{"compound": "potassium indium sulfide KIn5S8", "space_group": "C2/m", "method": "HSE06", "theoretical direct band gap [eV]": 2.40}
{"compound": "Br14 Pb4 Sr4 Te1", "space_group": "Imm2", "method": "HSE06+D3", "theoretical bandgap [eV]": 2.97}
{"compound": "cesium platinide", "space_group": "P63/mmc", "method": "r2SCAN", "remark": "without LO-TO splitting", "highest-frequency Γ mode without LO–TO splitting [cm^-1]": 81}
{"compound": "intermetallic Mg2Tl", "space_group": "I41/amd", "method": "r2SCAN, for the best-conducting or the mean polarisation", "Epl of the lowest plasmon mode (best-conducting or average polarization) [eV]": 10.83}